Simulation summary

Calculations on hexagonal LaGe (space group P6_3/mmc, No. 194) (started as wurtzite) with r2SCAN meta-GGA (remark: doubtful) yield a mean Fermi velocity of 2.956 10⁵ m/s.
With HISS, we obtain for Au3Ag (space group Pmm2) a mean Fermi velocity of 14.05 10⁵ m/s.
Calculations on L12 Ni3Fe (space group Pm-3m, No. 221) (+4.5% biaxial strain in the (111) plane) with r2SCAN meta-GGA (remark: doubtful) yield a mean Fermi velocity of 3.582 10⁵ m/s.
Calculations on L12 Pt3Ag (space group Pm-3m) (-1% uniaxial strain along [110]) with DFT-LDA yield a mean Fermi velocity of 4.187 10⁵ m/s.
With rSCAN, we obtain for cubic Sn (space group Pm-3m, No. 221) (remark: doubtful) a mean Fermi velocity of 13.51 10⁵ m/s.
Calculations on orthorhombic CuAg (space group Pmma, No. 51) with r2SCAN meta-GGA (remark: doubtful) yield a mean Fermi velocity of 10.09 10⁵ m/s.
Calculations on cubic MgAu2Ga (space group Fm-3m, No. 225) (+2.4% biaxial strain in the (001) plane) with DFT-LDA (remark: doubtful) yield a mean Fermi velocity of 10.07 10⁵ m/s.
With DFT (PBEsol), we obtain for tetragonal RuGe2 (space group P4/mmm, No. 123) (on the lattice of RuSi2) (remark: doubtful) a mean Fermi velocity of 3.958 10⁵ m/s.
Calculations on tetragonal PdAgGa2 (space group P4/mmm, No. 123) with HSE06 hybrid DFT (remark: doubtful) yield a mean Fermi velocity of 11.51 10⁵ m/s.
Calculations on MgAl (space group C2/m) (on the lattice of MgGa) with TPSS (remark: doubtful) yield a mean Fermi velocity of 10.39 10⁵ m/s.
With DFT (PBEsol), we obtain for AuCu3-type YSn3 a mean Fermi velocity of 7.197 10⁵ m/s.
Calculations on tetragonal HfRu2Cu (space group P4/mmm, No. 123) (at 12 GPa) with rSCAN (remark: doubtful) yield a mean Fermi velocity of 3.699 10⁵ m/s.
With LDA (VWN), we obtain for tetragonal I (space group I4/mmm, No. 139) (remark: doubtful) a mean Fermi velocity of 12.13 10⁵ m/s.
Calculations on B2 IrAl (space group Pm-3m, No. 221) (+1.5% uniaxial strain along [001], other dimensions held) with HSE06 hybrid DFT (remark: doubtful) yield a mean Fermi velocity of 7.971 10⁵ m/s.
With WC, we obtain for cubic WCu3 (space group Fm-3m, No. 225) (-2.4% biaxial strain in the (001) plane) a mean Fermi velocity of 3.414 10⁵ m/s.
With LAK, we obtain for tetragonal CsO2 (+1.2% biaxial strain in the (001) plane) a mean Fermi velocity of 0.938 10⁵ m/s.
Calculations on rhombohedral BaSrIrMg (space group R3m, No. 160) (+2.4% biaxial strain in the (0001) plane, other dimensions held) with OFR2 (remark: doubtful) yield a mean Fermi velocity of 3.557 10⁵ m/s.
Calculations on tetragonal Mo2NiCo (space group P4/mmm, No. 123) (on the lattice of Mo2RhCo) with BLYP (remark: doubtful) yield a mean Fermi velocity of 2.987 10⁵ m/s.
With DFT (PBEsol), we obtain for tetragonal TiNi2Pt (space group P4/mmm, No. 123) (-3% biaxial strain in the (001) plane) a mean Fermi velocity of 3.198 10⁵ m/s, an energy relative to the unstrained cell of 29.25 meV/atom and a mean in-plane stress, positive in tension of -12.96 GPa.
With DFT-LDA, we obtain for InBi2 (space group P6/mmm) (+1.6% uniaxial strain along [1-100], other dimensions held) (remark: doubtful) a mean Fermi velocity of 10.16 10⁵ m/s.
With TM, we obtain for hexagonal PtGe (space group P6_3/mmc, No. 194) (on the lattice of ZrGe) (remark: doubtful) a mean Fermi velocity of 6.864 10⁵ m/s.
Calculations on L12 Fe3Pt (space group Pm-3m) with optB88-vdW yield a mean Fermi velocity of 2.953 10⁵ m/s, a spin polarisation near the Fermi level of -53.22 % and a largest spin moment on one atom of 2.663 μB. When it is measured, the ordered moment is 2.7 μB (Cu3Au type, for Fe, 4.2 K, atomically ordered).
Calculations on L10 AuCu (space group P4/mmm, No. 123) (+1.6% uniaxial strain along [110]) with vdW-DF3-opt2 (remark: doubtful) yield a mean Fermi velocity of 10.04 10⁵ m/s.
Calculations on tetragonal Mn2FePb (space group P4/mmm, No. 123) with DFT (PBEsol) yield a mean Fermi velocity of 1.862 10⁵ m/s.
With WC, we obtain for Cu3Au-type Ni3Sn (+1% biaxial strain in the (001) plane) a mean Fermi velocity of 1.489 10⁵ m/s and a mean in-plane stress, positive in tension of 2.511 GPa.
With HSE06 hybrid DFT, we obtain for rhombohedral CuInSTe (space group R3m, No. 160) (remark: doubtful) a mean Fermi velocity of 3.703 10⁵ m/s.
Calculations on hexagonal YPo (space group P6_3/mmc, No. 194) with DFT (PBEsol) (remark: doubtful) yield a mean Fermi velocity of 3.990 10⁵ m/s.
With optB86b-vdW, we obtain for Sr2PtAg (space group R3m) (remark: doubtful) a mean Fermi velocity of 4.516 10⁵ m/s.
With OFR2, we obtain for cubic V2CrFe (space group Fm-3m, No. 225) (on the lattice of V2MoFe) (remark: doubtful) a mean Fermi velocity of 2.698 10⁵ m/s.
Calculations on LaBi (space group P4/mmm) (at 4.5 GPa) with DFT (PBEsol) (remark: doubtful) yield a mean Fermi velocity of 3.801 10⁵ m/s.
Calculations on orthorhombic CrNi3 (space group Pmmm, No. 47) (+1.5% biaxial strain in the (001) plane) with DFT (PBEsol) yield a mean Fermi velocity of 2.450 10⁵ m/s, a largest spin moment on one atom of 0.000 μB, an energy relative to the unstrained cell of 6.439 meV/atom and a mean in-plane stress, positive in tension of 7.007 GPa.
Calculations on CsCl-type TiIr with AM05 (remark: doubtful) yield a mean Fermi velocity of 2.942 10⁵ m/s.